First-principles data

According to r2SCAN+rVV10, a surface Hf atom (bonded to 6 O, and to Cl of the adsorbate; 1.1 Å below the adsorbate-free surface's top heavy atom; one of 2 alike) beside intact adsorbed AlCl3 on bare (-111) surface of monoclinic HfO2 (coverage 0.76 per nm²) has a shortest bond length Hf-O of 2.07 Å, a longest bond length Hf-O of 2.26 Å and a bond length Hf-Cl (to the adsorbate) of 2.77 Å.